Simulation summary

r²SCAN+rVV10 gives KNbS4 (C2/c) a shear modulus of 10.4 GPa, a Young's modulus of 25.5 GPa, a Poisson ratio of 0.23, a density of 2.76 g/cm³, a hydrostatic bulk modulus of 11.6 GPa and a universal anisotropy index of 4.5.
DFT (r2SCAN) gives KMg(NH)(NH2) (Pnma) a shear modulus of 13.3 GPa, a Young's modulus of 32.5 GPa, a Poisson ratio of 0.23, a density of 1.86 g/cm³, a hydrostatic bulk modulus of 17.6 GPa and a universal anisotropy index of 1.7.
r²SCAN+rVV10 gives CdSnSbAs (R3m) a shear modulus of 19.0 GPa, a Young's modulus of 50.2 GPa, a Poisson ratio of 0.32, a density of 5.71 g/cm³, a hydrostatic bulk modulus of 46.5 GPa and a universal anisotropy index of 1.1.
DFT (r2SCAN) predicts that HfAg$_{5}$ (C2/m) has a shear modulus of 30.3 GPa, a Young's modulus of 83.5 GPa, a Poisson ratio of 0.38, a density of 11.1 g/cm³, a hydrostatic bulk modulus of 110 GPa and a universal anisotropy index of 5.1.
DFT (r2SCAN) predicts that Sc$_{5}$Fe (C2/m) has a shear modulus of 35.0 GPa, a Young's modulus of 87.7 GPa, a Poisson ratio of 0.25, a density of 3.56 g/cm³, a hydrostatic bulk modulus of 59.0 GPa and a universal anisotropy index of 0.31.
DFT (r2SCAN) predicts that SrZn$_{2}$Ga$_{2}$ (I4/mmm) has a shear modulus of 40.9 GPa, a Young's modulus of 100 GPa, a Poisson ratio of 0.22, a density of 5.91 g/cm³, a hydrostatic bulk modulus of 60.5 GPa and a universal anisotropy index of 0.27.
DFT (r2SCAN) predicts that Ba2O(SO4) (C2/m) has a shear modulus of 14.0 GPa, a Young's modulus of 37.2 GPa, a Poisson ratio of 0.33, a density of 4.54 g/cm³, a hydrostatic bulk modulus of 34.8 GPa and a universal anisotropy index of 4.6.
DFT (r2SCAN) predicts that La$_{3}$CoGa$_{3}$Si$_{2}$ (P$\bar{6}$2m) has a shear modulus of 36.9 GPa, a Young's modulus of 94.8 GPa, a Poisson ratio of 0.28, a density of 6.32 g/cm³, a hydrostatic bulk modulus of 71.7 GPa and a universal anisotropy index of 2.0.